Computed values

DD-RSH-CAM run on Ca1 F12 Ni4 Sr1 (space group C2/m, No. 12) finished: net moment = 0.44 μB/atom
DFT (r2SCAN) run on MgYSn2 (space group P4/mmm), Li substituting for Mg, 1 in 8 finished: lattice constant a = 4.765 Å, lattice constant c = 4.329 Å, mean distance from the doped site to its 12 nearest neighbours = 3.250 Å, change in volume per atom = -0.379 %
hybrid DFT (HSE06) run on Al1 Sb1 Te3(100) slab (space group P-1, No. 2), 8.1 Å slab finished: electron affinity = 3.95 eV
DFT (r2SCAN) run on Ga2 La1 Pd1 Zn1 (space group I-4m2, No. 119) finished: calculated band gap = 0.00 eV
hybrid DFT (HSE06) run on rock-salt ScS (space group Fm-3m, No. 225), Ge_Sc defect, 1-in-16 replacement finished: density of states within about 0.4 eV of the Fermi level = 0.387 states/eV per atom
hybrid DFT (HSE06) run on TiMo2Ga2 (space group P4/mbm), (100) surface, 6.7 Å film finished: work function = 4.18 eV
rev-vdW-DF2 run on TaNbWSi6 (space group Fmm2) finished: density of states within about 0.4 eV of the Fermi level = 0.256 states/eV per atom
hybrid DFT (HSE06) run on Ca3 Ni4 Sn4 (space group I-43m, No. 217), neutral Vac_Ni defect, relative to the pure elements, supercell of 33 atoms (remark: doubtful: it includes the strain energy of another functional's geometry) finished: defect formation energy = 1.07 eV
LDA+SOC run on 1T-PdSe2 (space group P-3m1, No. 164) finished: density of states within about 0.2 eV of the Fermi level = 0.419 states/eV per atom, mean Fermi velocity = 5.425 10⁵ m/s
DFT (r2SCAN) run on Cu3 Ge4 La2 Pt1 (space group P-4m2, No. 115) finished: density of states within about 0.4 eV of the Fermi level = 0.406 states/eV per atom
hybrid DFT (HSE06) run on C3 Nb1 Ti5 (space group C2/m, No. 12), Ag_Ti defect (site 2 of 4), 1-in-20 replacement finished: density of states within about 0.4 eV of the Fermi level = 0.416 states/eV per atom
hybrid DFT (HSE06) run on Na4 Np1 O5 (space group I4/m, No. 87), Cl_O defect (6-fold site), 1-in-20 replacement finished: calculated gap between filled and empty levels = 0.145 eV, net spin moment of the cell = 5 μB, largest spin moment on one atom = 1.771 μB
MVS run on Ta2NbVO10 (space group Pm) finished: calculated band gap = 2.55 eV
DFT (PBEsol) run on Ag1 Al5 Ga1 Sr1 (space group P4mm, No. 99) finished: density of states within about 0.4 eV of the Fermi level = 0.265 states/eV per atom, shear modulus (Hill average) = 32.50 GPa, Young's modulus (Hill average) = 84.12 GPa, highest zone-centre vibration of the computed cell = 353.4 cm⁻¹, energy of mixing from SrAgAl6 and SrAgGa6 in the P4/mmm structure = -41.68 meV/atom, Poisson's ratio (Hill average) = 0.294
TM run on In3 Mg1 Pd3 (space group R-3m, No. 166), Ga_In defect, 1-in-12 replacement (remark: doubtful: it includes the strain energy of another functional's geometry) finished: substitution energy = 0.03 eV
DFT (PBEsol) run on ZnTiNb2O8 (space group P2), Al substituting for Zn, 1 in 4 finished: substitution energy = -2.84 eV